We ran RPBE on the silicon vacancy in WSi2 (space group I4/mmm, No. 139) (remark: the same calculation in r2SCAN missed its lab check on diffusion in compounds; may not be converged with the cell's size) and found that its activation energy for diffusion in the basal plane (formation + migration), stoichiometric crystal at 300 °C is 2.34 eV and its activation energy for diffusion along c (formation + migration), stoichiometric crystal at 300 °C is 2.84 eV.